Simulation summary

[r2SCAN] CsHg2I5 in P21/m, no. 11: electronic permittivity = 4.66
[a photodiode's simulation (drift-diffusion, with HSE06's gap and carriers and r2SCAN+rVV10's spectrum)] GeSeS in I212121, no. 24, wavelength: 980, thickness: 1500, diameter: 30, bias: 3, gap: HSE06, bands: hse06: quantum efficiency at 980 nm = 0.00 %, bandwidth-efficiency product = 0.00 GHz
[r2SCAN] Pt5ZnAs in P4/mmm: bulk modulus = 215 GPa
[HSE06] VMo2O6 in P42/mnm: computed least direct gap = 0.46 eV
[r2SCAN] Pd4Ge in P-1, no. 2: volume = 15 Å³/atom
[Boltzmann equation in r2SCAN+rVV10, with In's mass set to 204.4] In3AsSe3 in Cm, no. 8, temperature: 300, mass of: In, mass: 204.4: mean lattice thermal conductivity at 300 K by the Boltzmann equation in r2SCAN, with one element's mass changed = 2.21 W/(m K), lattice thermal conductivity in its best direction at 300 K by the Boltzmann equation in r2SCAN, with one element's mass changed = 3.14 W/(m K), lattice thermal conductivity in its worst direction at 300 K by the Boltzmann equation in r2SCAN, with one element's mass changed = 1.46 W/(m K), ratio of the best direction's lattice thermal conductivity to the worst's at 300 K by the Boltzmann equation in r2SCAN, with one element's mass changed = 2.15, mean lattice thermal conductivity with one isotope of each element at 300 K by the Boltzmann equation in r2SCAN, with one element's mass changed = 2.23 W/(m K), mean width of the phonons, as a share of their frequency, at 300 K by the Boltzmann equation in r2SCAN, with one element's mass changed = 1.70 %
[r2SCAN+U] LaMo2O6 in P21, no. 4: density = 5.64 g/cm³, energy above competing phases = 71 meV/atom
[r2SCAN] SrGa2As2 in P2/m, no. 10: volume = 24 Å³/atom
[r2SCAN] Heusler Ni2HfAl in Fm-3m: volume = 14 Å³/atom
[r2SCAN] MnP-type nickel monosilicide: energy of formation = -0.5 eV/atom; vs expt.: formation enthalpy = -20.6 kcal/mol, or -0.447 eV/atom (298 K)
[HSE06] YZnPO in P4/nmm, no. 129: computed band gap = 2.0 eV
[r2SCAN] Mn2ScO6 in P-31m, (0001) surface: surface energy = 1.0 J/m2
[HSE06] ZnBeSe2 in I-42d, no. 122: lattice thermal conductivity in its best direction at 300 K by the Boltzmann equation in HSE06 = 18.15 W/(m K)
[r2SCAN] (21-31)-oriented YRu3B2 surface in P6/mmm, no. 191: work function = 4.0 eV
[Meep, on r2SCAN] Co2Ru in Fd-3m, no. 227: contrast of the mask's dense lines = 93.1 %, mask's difference in best focus between two pitches = 15.0 nm
[Boltzmann equation in the hybrid HSE06, with Te's mass set to 79] CuZnGaTe3 in Cm, no. 8, temperature: 300, grain: 20, mass of: Te, mass: 79.0: share of the lattice thermal conductivity that is tunnelling between modes at 300 K by the Boltzmann equation in HSE06, with one element's mass changed = 1.00 %, share of the heat-carrying phonons' scattering that is by four-phonon collisions at 300 K by the Boltzmann equation in HSE06, with one element's mass changed = 12.0 %, free path beyond which half of the heat is carried at 300 K by the Boltzmann equation in HSE06, with one element's mass changed = 143.4 nm, lattice thermal conductivity along a at 300 K by the Boltzmann equation in HSE06, with one element's mass changed = 7.85 W/(m K), lattice thermal conductivity along b at 300 K by the Boltzmann equation in HSE06, with one element's mass changed = 9.05 W/(m K), lattice thermal conductivity along c at 300 K by the Boltzmann equation in HSE06, with one element's mass changed = 7.25 W/(m K)